Formula; Space group; System; Functional; Strain energy per atom [meV per atom]; Average of the two in-plane principal stresses (tension taken as positive) [GPa]
Zr2PbBaO6; Pmm2, No. 25; +1% biaxial strain in the (001) plane; DFT-r2SCAN; 2.348; 2.797
ordered W0.5Mo0.5O3; P2_1, No. 4; +0.8% biaxial strain in the (001) plane; DFT-PBEsol; 0.827; 1.079